According to r2SCAN ΔSCF on r2SCAN+rVV10 geometries, a C atom (in C2H4O; bonded to 3 H and C) of reacted MeCHO (inserted into a surface Si-O bond) on amorphous SiO2 with 4.1 OH groups/nm² (coverage 0.69 per nm²) (remark: its lab check passed, but had no case like this; one small patch, and a learned potential made the glass; the surface is metastable, as it has a lower form; other products may be lower) has a C 1s binding energy (referenced to the vacuum level of the adsorbate-free surface, calibrated to one measured line) of 290.47 eV.